Simulation summary

Calculations on orthorhombic B2 Co2 Y1 in Fddd (same cell size and shape as YIr2B2) with HSE06 yield an electronic density of states near the Fermi level (within about 0.2 eV) of 0.322 states/eV per atom.